{"compound": "tetragonal (P42/nmc) HfO2 with Sc on 12.5% of the cation sites and W on 6.25% of the cation sites", "system": "stress-free, one quasi-random Hf26Sc4W2O64 cell", "method": "r²SCAN+rVV10", "remark": "the tetragonal cell is distorted, and is tetragonal only on average", "effective coordination number of O": 3.3, "mean bond length of O [Å]": 2.111}
{"compound": "Mg-doped monoclinic Hf₀.₂₅Zr₀.₇₅O₂ (P21/c) with Mg on 3.12% of cation sites and charge-compensating vacancies on 1.56% of O sites", "system": "unstressed, disorder represented by a single Zr₂₄Hf₇MgO₆₃ quasirandom cell", "method": "r²SCAN+rVV10", "effective coordination number of O": 3.4, "mean bond length of O [Å]": 2.136}
{"compound": "layered hexagonal (held flat) Al0.75Sc0.25N with O on 6.25% of the anion sites and compensating vacancies on 2.08% of the cation sites", "system": "clamped to the wurtzite phase's (0001) plane at -3% biaxial strain, one quasi-random Al35Sc12N45O3 cell", "method": "r²SCAN+rVV10", "effective coordination number of O": 2.1, "mean bond length of O [Å]": 1.785}
{"compound": "polar orthorhombic (Pca21) HfO2 with Sc on 6.25% of the cation sites and V on 6.25% of the cation sites", "system": "stress-free, one quasi-random Hf28Sc2V2O64 cell", "method": "r²SCAN+rVV10", "effective coordination number of O": 3.2, "mean bond length of O [Å]": 2.094}
{"compound": "polar orthorhombic (Pca21) Hf0.5Zr0.5O2 with Ba on 6.25% of the cation sites and compensating vacancies on 3.12% of the O sites", "system": "(111) film at 0% biaxial strain, one quasi-random Hf15Zr15Ba2O62 cell", "method": "r²SCAN+rVV10", "effective coordination number of O": 3.2, "mean bond length of O [Å]": 2.132}
{"compound": "Sn:Hf₀.₅Zr₀.₅O₂ in the antipolar Pbca phase, 6.25 cation% Sn", "system": "epitaxially strained to the (001) plane of the polar phase at +2% biaxial strain, in its own lowest-energy orientation, single Hf₁₅Zr₁₅Sn₂O₆₄ SQS", "method": "r²SCAN+rVV10", "effective coordination number of O": 3.4, "mean bond length of O [Å]": 2.153}
{"compound": "tetragonal P42/nmc HfO₂ with Ca and W substituting 6.25% and 6.25% of the cations, respectively", "system": "unstressed, disorder represented by a single Hf₂₈Ca₂W₂O₆₄ quasirandom cell", "method": "r²SCAN+rVV10", "remark": "the tetragonal cell is distorted, and is tetragonal only on average", "effective coordination number of O": 3.1, "mean bond length of O [Å]": 2.103}
{"compound": "non-polar Pbcn phase of HfO₂ with 6.25% of the cations replaced by Sc and 3.12% by W", "system": "unstressed, disorder represented by a single Hf₂₉Sc₂WO₆₄ quasirandom cell", "method": "r²SCAN+rVV10", "effective coordination number of O": 2.9, "mean bond length of O [Å]": 2.070}